DFT results

Crystal & Case & Theory & Remark & Result \\
\hline
w-Al$_{0.75}$Sc$_{0.25}$N:Ga with Ga at 33.3% of cation sites & σ = 0, single SQS configuration, Al$_{20}$Ga$_{16}$Sc$_{12}$N$_{48}$ & r²SCAN+rVV10 & - & ε$_⊥$(0) relative to c at fixed strain 9.64; ε$_{33}$^S (static) 12.04 \\
bare Al(111) & surface Al atom (bonded to 6 Al, and to Cl of the adsorbate; 0.4 Å above the adsorbate-free surface's top heavy atom) beside reacted SiCl4 (split into Cl3Si (on Al) and Cl (on Al)), coverage 0.91 per nm² & r²SCAN on r²SCAN+rVV10 geometries & other products may be lower & ground-state q$_{Bader}$(Al) 0.81 e; Bader charge on Al in the core-hole state, including the charge of the hole -0.42 e \\
(101)-oriented α-cristobalite SiO$_2$ with 4.9 single surface silanol groups per square nanometer & etch step (*O)3SiH + HCl(g) → (*O)2SiHCl + *OH (HCl breaking the Si-O back bond), periodic slab with a lateral area of 1.63 nm² & transition-state theory on RPBE//r²SCAN+rVV10 & r2SCAN+rVV10 missed its lab check on barriers & log₁₀[r(1 Torr, 25 °C)/s⁻¹] for reaction from the gas phase (r per free site) -22.0; log₁₀[r(1 Torr, 250 °C)/s⁻¹] for reaction from the gas phase (r per free site) -11.6; log₁₀[r(1 Torr, 600 °C)/s⁻¹] for reaction from the gas phase (r per free site) -5.9; log10 of the forward rate constant (s⁻¹) at 25 °C, starting from the adsorbed reactant -14.4 \\
reaction Ir(cod)(Cp)* → Ir(cod)* + (Cp)* on Ir(111) & cod: 1,5-cyclooctadiene & rev-vdW-DF2 & this method missed its lab check; the saddle is mainly another motion than the bond's breaking & activation energy from the adsorbed reactant 1.08 eV; transition-state energy referenced to the vapor-phase reactant -0.14 eV \\